| crystal | symmetry | theory | result | measured |
|---|---|---|---|---|
| KAuTe | P6₃/mmc | r2SCAN+rVV10 | theoretical density 6.63 g/cm³; energy relative to competing phases -46 meV atom⁻¹; E_coh 3.14 eV atom⁻¹; density of states at the Fermi energy 0.02 per eV per atom | - |
| ZnGeI₂Br₄ | C2/c | r2SCAN | theoretical density 3.53 g/cm³; energy relative to competing phases 25 meV atom⁻¹; E_coh 2.34 eV atom⁻¹ | - |
| NaAu₃TiTe₄ | P4̄3m | r2SCAN+rVV10 | theoretical density 7.30 g/cm³; energy relative to competing phases 68 meV atom⁻¹; E_coh 3.48 eV atom⁻¹ | - |
| Sr₃Cr₄P₄ | I4/mmm | r2SCAN+rVV10 | theoretical density 4.14 g/cm³; energy relative to competing phases 18 meV atom⁻¹; E_coh 3.98 eV atom⁻¹; density of states at the Fermi energy 0.42 per eV per atom | - |
| Tl₄MnRu₃O₁₄ | R3̄m | r2SCAN | theoretical density 8.90 g/cm³; energy relative to competing phases -7 meV atom⁻¹; E_coh 4.34 eV atom⁻¹ | - |
| TbYSb2 | P-3m1 | r2SCAN+rVV10 | theoretical density 6.68 g/cm³; energy relative to competing phases 88 meV atom⁻¹; density of states at the Fermi energy 0.12 per eV per atom | - |
| LiTaO₃ | Pnna | r2SCAN | theoretical density 7.09 g/cm³; energy relative to competing phases 35 meV atom⁻¹; E_coh 6.50 eV atom⁻¹ | LiTaO3 (trigonal, R3c): density = 7.454 g/cm³ (298 K, X-ray density) |
| delafossite PrCuO₂ | - | r2SCAN | theoretical density 5.55 g/cm³; energy relative to competing phases 35 meV atom⁻¹ | - |
| Lu2AgCuO4 | P-6m2 | r2SCAN | theoretical density 8.01 g/cm³; energy relative to competing phases 82 meV atom⁻¹; E_coh 5.83 eV atom⁻¹ | - |
| KBaSb | F4̄3m | r2SCAN+rVV10 | theoretical density 3.60 g/cm³; energy relative to competing phases 66 meV atom⁻¹; E_coh 2.94 eV atom⁻¹ | - |
| TiRe₄Si₅ | Cmmm | r2SCAN | theoretical density 11.65 g/cm³; energy relative to competing phases -19 meV atom⁻¹; E_coh 6.36 eV atom⁻¹ | - |
| Ti₂MnCo₃ | R3̄m | r2SCAN | theoretical density 7.03 g/cm³; energy relative to competing phases 153 meV atom⁻¹; E_coh 4.69 eV atom⁻¹; density of states at the Fermi energy 0.86 per eV per atom | - |
| Al₂TiO₅ | Cc | r2SCAN | theoretical density 4.05 g/cm³; energy relative to competing phases 22 meV atom⁻¹; E_coh 6.55 eV atom⁻¹ | Al2TiO5 (α, orthorhombic): density = 3.68 g/cm³ |
| MnAs₂ | Pnnm | r2SCAN | theoretical density 6.11 g/cm³; energy relative to competing phases 21 meV atom⁻¹; E_coh 3.26 eV atom⁻¹; density of states at the Fermi energy 0.31 per eV per atom | - |
| Ag₄Mg₈ZnAl₃Te₁₆ | Pm | r2SCAN | theoretical density 4.53 g/cm³; energy relative to competing phases 32 meV atom⁻¹; E_coh 3.01 eV atom⁻¹; density of states at the Fermi energy 0.29 per eV per atom | - |
| Pt4Si7 | P63/mmc | r2SCAN | theoretical density 9.25 g/cm³; energy relative to competing phases 22 meV atom⁻¹; E_coh 5.52 eV atom⁻¹; density of states at the Fermi energy 0.16 per eV per atom | - |